First-principles data

crystal; system; method; remark; O 1s binding energy (referenced to the vacuum level of the adsorbate-free surface, calibrated to one measured line) [eV]; ΔE_B(O 1s) relative to the substrate line [eV]; O 1s initial-state shift vs. the substrate line [eV]; final-state (screening) contribution to the O 1s binding energy shift from the substrate line [eV]
amorphous HfO2 with 6.7 OH groups/nm²; "surface O atom (bonded to 3 Hf, and to Si of the adsorbate; 3.5 Å below the adsorbate-free surface's top heavy atom) beside intact adsorbed SiH3Cl, surface coverage 0.84 nm⁻²"; r²SCAN ΔSCF on r²SCAN+rVV10 geometries; "its lab check passed, but had no case like this; one small patch, and a learned potential made the glass; at best metastable, as a reacted form is lower"; 535.29; 0.94; 0.79; 0.15